Simulation summary

- thallium scandium indium telluride Tl3Sc2InTe6 (C2/m, monoclinic): r²SCAN+rVV10 formation energy from the elements -0.83 eV atom⁻¹
- Mn4GaC2As (P-6m2, hexagonal): r2SCAN formation energy from the elements -0.10 eV atom⁻¹
- strontium copper nickel fluoride SrCuNi2F8 (Cmmm, orthorhombic): r²SCAN+U formation energy from the elements -2.59 eV atom⁻¹
- GaCrSbO6 (P42nm, tetragonal): r²SCAN+U formation energy from the elements -1.93 eV atom⁻¹
- Sc-Ag-Zn compound ScAg7Zn5 (Imm2, orthorhombic): r2SCAN formation energy from the elements -0.10 eV atom⁻¹
- yttrium zinc arsenide YZn3As3 (Pnma, orthorhombic): r2SCAN formation energy from the elements -0.62 eV atom⁻¹
- La5Sb4Te (Immm, orthorhombic): r²SCAN+rVV10 formation energy from the elements -1.62 eV atom⁻¹
- C16H13ClO2S (P-1, triclinic): r²SCAN+rVV10 formation energy from the elements -0.10 eV atom⁻¹
- C21H16N2 (P-1): r²SCAN+rVV10 formation energy from the elements 0.04 eV atom⁻¹
- Sr-Ag-Ga compound SrAgGa3 (I-4m2, tetragonal): r2SCAN formation energy from the elements -0.43 eV atom⁻¹
- mercury zirconium sulfide HgZr4S8 (R-3m, rhombohedral): r²SCAN+rVV10 formation energy from the elements -1.59 eV atom⁻¹
- La-Co-Ni compound La4CoNi (P21/m, monoclinic): r2SCAN formation energy from the elements -0.08 eV atom⁻¹
- Y6SnAs2Te3 (C2/m, monoclinic): r²SCAN+rVV10 formation energy from the elements -1.61 eV atom⁻¹
- SrNi2Cu (R-3m): r2SCAN formation energy from the elements -0.02 eV atom⁻¹
- zinc manganese oxide ZnMn3O10 (P-1, triclinic): r²SCAN+U+rVV10 formation energy from the elements -1.37 eV atom⁻¹
- potassium thallium indium bromide KTl2InBr4 (P2/m, monoclinic): r²SCAN+rVV10 formation energy from the elements -1.12 eV atom⁻¹
- Y-Mg-Pt-Ga compound Y2MgPt4Ga3 (P-4m2, tetragonal): r2SCAN formation energy from the elements -1.03 eV atom⁻¹
- Zr2GaGe3 (Amm2): r2SCAN formation energy from the elements -0.64 eV atom⁻¹
- yttrium silver sulfide YAgS2 (Pnma, orthorhombic): r2SCAN formation energy from the elements -1.57 eV atom⁻¹
- barium platinum arsenide BaPt4As6 (C2/c, monoclinic): r2SCAN formation energy from the elements -0.78 eV atom⁻¹
- Na3USn2S6 (C2/m): r2SCAN formation energy from the elements -1.21 eV atom⁻¹
- Ba4PbSeBr2 (P2/m, monoclinic): r²SCAN+rVV10 formation energy from the elements -1.78 eV atom⁻¹
- La-Ag-In compound La8Ag2In (C2/m, monoclinic): r2SCAN formation energy from the elements -0.21 eV atom⁻¹
- cesium copper plutonium sulfide CsCuPuS3 (Cmcm, orthorhombic): r²SCAN+rVV10 formation energy from the elements -1.53 eV atom⁻¹
- copper manganese bromide Cu2MnBr4 (I-42m, tetragonal): r²SCAN+U+rVV10 formation energy from the elements -0.68 eV atom⁻¹
- Ra-Sr-Bi compound Ra2SrBi2 (Cmc21, orthorhombic): r²SCAN+rVV10 formation energy from the elements -1.05 eV atom⁻¹
- sodium thallium fluoride Na5TlF6 (C2/m, monoclinic): r2SCAN formation energy from the elements -2.71 eV atom⁻¹
- BaLaMnH6 (F-43m): r2SCAN formation energy from the elements -0.50 eV atom⁻¹
- La4Ir2Au (R-3m): r²SCAN+rVV10 formation energy from the elements -0.71 eV atom⁻¹
- Ag2AlSnS4 (I-4): r2SCAN formation energy from the elements -0.54 eV atom⁻¹
- silver bismuth oxide AgBiO2 (P21/m, monoclinic): r²SCAN+rVV10 formation energy from the elements -0.86 eV atom⁻¹
- Cs3AgCd2Br8 (P-3m1): r²SCAN+rVV10 formation energy from the elements -1.38 eV atom⁻¹